isotropic Eliashberg theory in r2SCAN predicts that Y3InCN in P63mc (spin-orbit: if heavy) has a superconducting temperature by isotropic Eliashberg theory of 0.2 K.

Eliashberg theory (on r2SCAN's linear response, with PBEsol's spin-orbit correction) gives HfNb in Imma (spin-orbit: if heavy) a superconducting temperature by isotropic Eliashberg theory of 12.8 K, a superconducting temperature by anisotropic Eliashberg theory in r2SCAN, with any correction for spin-orbit coupling of 13.2 K, an electron-phonon coupling λ of 1.42, a logarithmic mean energy of the phonons that couple in r2SCAN, with any correction for spin-orbit coupling of 10.7 meV, a Sommerfeld coefficient γ in r2SCAN, with any correction for spin-orbit coupling of 15.56 mJ/(mol K²) and a London penetration depth without defects in r2SCAN, with any correction for spin-orbit coupling of 67 nm. In the lab, Nb0.5Hf0.5 (alloy, β (bcc), Im-3m) shows a superconducting temperature of 7.2 K (cold worked 99.8%).